Calculated properties

Ta3ZrGe2 (Fmm2) / PET-OMat-S (machine-learned potential) / V/N: 17.7 Å³/atom
LaSc2Ba (P4/mmm) / DFT (PBEsol) (remark: doubtful) / density of states within about 0.2 eV of the Fermi energy: 1.775 states/eV per atom / Fermi velocity averaged over the Fermi surface: 2.183 10⁵ m/s
CuAu-ordered GaAlAs2 (P-4m2), at 2 GPa / DFT (r2SCAN) / V/N: 22.2 Å³/atom
K2NiF4-type dicalcium silicate, +2% biaxial strain in (100), no Poisson relaxation / rigid-ion Morse (force field) (remark: without LO-TO splitting) / highest Γ-point phonon frequency: 821 cm-1
CsRb3K2As2 (P3m1), +1% uniaxial strain along [0001] / DFT (PBEsol) / density of states within about 0.2 eV of the Fermi energy: 0.515 states/eV per atom / strain energy: 0.271 meV per atom / stress along the uniaxial loading direction (positive for tension): 0.211 GPa
CsCl2 (I4/mmm), -1.5% uniaxial strain along [100], other dimensions held / r2SCANh / computed minimum direct band gap: 3.260 eV
Ag2MgGeSe2Te2 (C2) / r2SCAN+SOC / computed bandgap: 0.38 eV
RhPt (R-3m) / PET-OMAD-S (machine-learned potential) / incompressibility: 278 GPa